First-principles data

optB88-vdW//rev-vdW-DF2 predicts that the reaction TiCp(NH)Cl3* + H* → TiCp(NH)Cl2* + HCl* on N/Ti-terminated TiN(100) (remark: the same calculation in rev-vdW-DF2 missed its lab check; a reactant or product has no intact minimum) has an activation energy relative to the separately adsorbed reactants of 1.84 eV.
HSE06 hybrid DFT predicts that As_Zn in wurtzite zinc(II) oxide (net magnetization 0 μB (q = +3), 1 μB (q = +2)) (remark: one charge is never the lowest (negative U); such values missed their lab check) has a structural relaxation energy of the q = +3 state from the atomic positions of the q = +2 state of 1.51 eV, a mean number of phonons emitted (Huang–Rhys factor) on relaxing in charge state +3 from the charge +2 geometry of 30, an effective mode energy in charge state +3, one-dimensional +3/+2 configuration coordinate of 48 meV and an effective mode energy in charge state +2, one-dimensional +3/+2 configuration coordinate of 31 meV.
rev-vdW-DF2 predicts that the reaction Ir(CH2CH)(C2H4)(acac)* → Ir(C2H4)(acac)* + CH2CH* on Ir(100) (acac: acetylacetonate) (remark: this method missed its lab check) has an Ea from the adsorbed reactant of 0.84 eV.
r2SCAN meta-GGA predicts that a vacant N site near the interface of SiO2 on both polar faces of Al0.25Ga0.75N (3.9 Å into the Al0.25Ga0.75N from interface 1, the metal face, (0001), of Al0.25Ga0.75N against SiO2, total charge +1, reaction: the N vacancy + H2 → 2 H on its cations) (remark: one path at one site in one model; the H2 is bound to the site; an end point may not be fully relaxed; the path dips below its end; not checked against measurements) has a reaction energy, ΔE of -1.68 eV.
DD-PBE0 on HSE06 geometries predicts that the (S_O–S_O) defect complex in α-quartz silicon dioxide [P3_221, No. 154] (charge +1, spin 1/2, about C2 symmetry, nucleus: O with 2 Si at 1.60 to 1.62 Å, 2.89 Å from the atom with the most spin, mean of 2 alike) has an a_iso(¹⁷O) of -10.2 MHz, an electron–nuclear dipolar coupling constant T for ¹⁷O (A∥ = A_iso + 2T) of -3.22 MHz, an oxygen-17 quadrupole coupling constant (QCC) of -5.27 MHz and an atomic spin population (Voronoi partitioning) of 0.019 electrons.
PBEsol on HSE06 geometries predicts that Mn_Ti in tetragonal strontium titanium oxide (charge -2, spin 5/2, about Ci symmetry, nucleus: Mn with 6 O at 2.08 to 2.09 Å, part of the defect and with the most spin) (remark: some of the distortion may be the host's own) has an atomic spin population (Voronoi partitioning) of 4.177 electrons.
r2SCAN meta-GGA predicts that an O atom (bonded to 4 In; to 3 In without the defect; 2.71 Å from the defect) at an O vacancy holding two H (charge 0; as two H on metals; the missing O was bonded to 3 In; nearest metals In at 2.0 Å, In at 2.1 Å, In at 2.2 Å, In at 3.3 Å and Zn at 3.3 Å) in amorphous InZnO_x (In/Zn = 5/1) (remark: such values missed their lab check; a learned potential made the glass) has a nuclear quadrupole coupling constant C_Q of ¹⁷O of -1.43 MHz and an asymmetry parameter of the nuclear quadrupole interaction of 0.73.
rev-vdW-DF2 on r2SCAN+rVV10 geometries predicts that the reaction Si-O + H2 → Si-H + H-O of one molecule with one Si-O bond in Zn2SiO4 glass (for a representative 1.61 Å bond between the Si under attack (bound to 4 O) and the leaving-group O (bound to 1 Si and 2 Zn, at 118° and 148° to the bond)) (remark: the same calculation in r2SCAN+rVV10 missed its lab check on reaction energies; a learned potential made the glass; the search is unsure in glasses with a metal; reducing the cations instead may be far more favourable; the attacked bond doesn't fully break) has an energy of reaction from the separated gas molecule and glass, negative when energetically favored of 1.23 eV.
LAK on r2SCAN geometries predicts that an O atom (bonded to 1 Ga and 2 Zn; 3.01 Å from the defect) at interstitial H (charge -1; as a hydroxyl; nearest metals Zn at 2.4 Å, Zn at 2.5 Å, Zn at 2.6 Å, Zn at 2.6 Å and Ga at 3.2 Å) in amorphous Ga-Zn oxide (Ga:Zn = 1:2) (remark: such values missed their lab check; a learned potential made the glass; metals trap two of the electrons, and in HSE06 such forms are almost never as stable as charge +1; includes a lasting rearrangement of the glass) has a nuclear quadrupole coupling constant C_Q of ¹⁷O of 4.14 MHz.
r2SCAN meta-GGA predicts that an additional hafnium atom in the amorphous Si3N4 matrix (charge state q = +4, lowest-energy site per supercell, averaged over supercells) (remark: a learned potential made the glass; the guest binds to a flaw of the glass in some cells) has a QTAIM charge of Hf of 2.49 e and a total spin moment M_tot of 0.0 μ_B.
HSE06-D3(BJ)//r2SCAN+rVV10 gives the reaction Zr(N2H4)2* + 4 F* → ZrF4(N2H4)2(g) at the added Zr atom (originally bonded to 6 F) on β-ZrF4(100) with one extra ZrF4 unit (lateral cell area of 1.54 nm²) (remark: not checked against measurements; a state may be metastable) an E_des of the etch product of 3.02 eV.
r2SCAN ΔSCF gives the (Mg_C–S_C) defect complex in carbon [Fd-3m, No. 227] (charge -2, atom: C with 2 C at 1.42 Å, 1 Mg at 1.81 Å and 1 S at 1.83 Å, 1.8 Å from the defect) (remark: such values missed their lab check; one k-point can split like atoms by about 0.3 eV) an EB(C 1s) − EB(C 1s, perfect crystal) of -6.24 eV, an initial-state C 1s binding-energy shift with respect to the pristine crystal of -5.71 eV and a ΔEB(C 1s) due to final-state effects (vs. the pristine host) of -0.53 eV.
ωB97M-V//r2SCAN+rVV10 gives WCl5 on an isolated monolayer of WS2 (0.72 intact molecules per nm²) (remark: not checked against measurements) an adsorption energy (negative if bound) of -0.56 eV.
DFT (PBEsol) gives polar orthorhombic (Pca21) HfO2 with Tm on 6.25% of the cation sites and compensating vacancies on 1.56% of the O sites (stress-free, one quasi-random Hf30Tm2O63 cell, single domain, axis 1 the long one and 3 along the polarization as counted from fluorite) (remark: not checked against measurements) a piezoelectric charge coefficient (d33) of -2.0 pm/V, a piezoelectric charge coefficient (d31) of -2.1 pm/V, a piezoelectric charge coefficient (d32) of -2.0 pm/V, a piezoelectric charge coefficient (d15) of -2.2 pm/V, a piezoelectric charge coefficient (d24) of 7.6 pm/V and a d33,f with in-plane substrate clamping, along c of -3.28 pm/V.
r2SCAN meta-GGA gives an unsupported 0.42-nm-thick nanosheet with (110) faces, made of purple gold [Fm-3m, No. 225] (conduction along [1-10] at 300 K, 2 atomic planes thick) (remark: not checked against measurements) a ballistic conductance per width G/W at -0.2 eV relative to the Fermi level of 3.75 G₀/nm, a ballistic conductance per width G/W at -0.1 eV relative to the Fermi level of 3.54 G₀/nm, a ballistic conductance per width G/W at +0.1 eV relative to the Fermi level of 3.22 G₀/nm and a ballistic conductance per width G/W at +0.2 eV relative to the Fermi level of 3.52 G₀/nm.
ωB97M-V//ωB97X-D3(BJ) gives the gas-phase dissociation LaCl3(py)⁺ → LaCl2(py) + Cl⁺ (py: pyridine) (remark: not checked against measurements) a reaction energy for dissociation at 0 K of 8.64 eV.